With HSE06, we obtain for MgLi2SnS4 [I-42m] a mean electron mass of 0.34 m_e.
Calculations on C20H17N3O3 [P1] (at 1.5 gigapascals) with mTASK (remark: doubtful) yield a mean electron mass of 6.67 m_e.
Calculations on AgAl3P2Se2 [P-4m2] with HLE17 yield a mean electron mass of 0.23 m_e.
Calculations on Rb3AlF6 [I4/mmm] (constrained to the Cs3AlF6 lattice) with PBEsol yield a mean electron mass of 0.53 m_e.